First-principles data

r²SCAN run on Mn at the coincidence interface of Cu(111) with bcc Ta(110), lowest-energy site, 1 solute per 0.78 nm², 14:10 coincidence of surface cells, 10.2° rotation, Ta strained 3.1% and -2.7% (remark: an idealized interface, with no sites tried inside the Ta) finished: shortest Mn-Cu distance from the solute = 2.52 Å, shortest Mn-Ta distance from the solute = 2.66 Å, Bader charge on the Mn solute atom = 0.45 e, μ_Hirshfeld(Mn solute) = 3.69 μB, Voronoi cell volume of the Mn solute = 13.6 Å^3
r²SCAN run on Mn at the Σ19(331)[1-10] STGB in fcc Cu, lowest-energy site, one solute atom per 1.11 nm² finished: shortest Mn-Cu distance from the solute = 2.56 Å, Bader charge on the Mn solute atom = 0.73 e, μ_Hirshfeld(Mn solute) = 3.98 μB, Voronoi cell volume of the Mn solute = 12.6 Å^3